| Compound | Symmetry | Case | Functional | Volume [Å³ per atom] |
|---|---|---|---|---|
| GeSiC2 | R3m | at 5 GPa | LDA | 11 |
| Na$_{3}$Ba$_{3}$P$_{2}$Sb | P$\bar{6}$2m | - | r²SCAN+D3(BJ) | 30 |
| Cd$_{3}$Hg$_{2}$Zn$_{3}$S$_{8}$ | P3m1 | ε$_{biax}$ = -2% in the (0001) plane | r²SCAN | 23 |
| Hg$_{2}$GeSiAs$_{4}$ | I$\bar{4}$ | +2% [001] uniaxial strain | PBEsol+D3 | 24 |
| Ta2Hf5 | I4/mmm | - | rMS-RPBEl | 21 |
| InGaSe2 | P21/m | - | PET-OMAD-S (machine-learned potential) | 29 |
| CuHg$_{2}$GaTe$_{3}$S | P1 | - | GAM | 32 |
| LaRu$_{2}$Ge$_{2}$ | I4/mmm | - | LDA | 18 |
| Ca$_{3}$Zn$_{2}$Ga | P4/mmm | ε$_{biax}$ = -1% in the (100) plane | WC | 23 |
| In$_{5}$P$_{2}$Sb$_{3}$ | R3m | - | GAM | 33 |
| BaIrZn$_{3}$ | I4mm | - | r²SCAN | 22 |
| Li$_{2}$MgI$_{4}$ | Cmmm | - | PET-OMAD-S+D3(BJ) (machine-learned potential) | 27 |